DFT results

HfGa7 in Fm-3m, Sn substituting for Ga (next to 12 Ga), 1 in 28 | SG4 | DOS near EF (about ±0.4 eV): 0.477 states/eV per atom
Pd₁₂Ti₃Zr in P4/mmm, No. 123, neutral palladium vacancy (V_{Pd}) (site 4 of 5), 32 atoms per supercell | r2SCAN+SOC (remark: doubtful: the average over energy may be far from the value at the Fermi level itself, and can even change the other way) | DOS near EF (about ±0.4 eV): 0.768 states/eV per atom